First-principles data

- MgLaRhGe2 (magnesium lanthanum rhodium germanide) [I-4m2, tetragonal]: PBEsol calculated energy gap 0.0 eV
- MgPt2In intermetallic [I4/mmm, tetragonal], (100) surface plane, 4.2 Å film: HISS calculated energy gap 0.0 eV
- Mg6In2N (magnesium indium nitride) [Fm-3m, cubic], (111) surface plane, 20.4 Å film: HSEsol calculated energy gap 0.0 eV
- VPt2Si3 (vanadium platinum silicide) [P-4m2, tetragonal]: r2SCAN calculated energy gap 0.0 eV
- NbRhCuIn intermetallic [F-43m, cubic], (110) surface plane, 11.1 Å film: r2SCAN+rVV10 calculated energy gap 0.0 eV
- KHO(010) [P21/c, monoclinic], 9.8 Å film: HSEsol calculated energy gap 4.4 eV
- TaVSi [P4/nmm], (100) surface, 15.8 Å film: r2SCAN calculated energy gap 0.0 eV
- IrCoNiAl3 intermetallic [Amm2, orthorhombic]: PBEsol+DMFT calculated energy gap 0.0 eV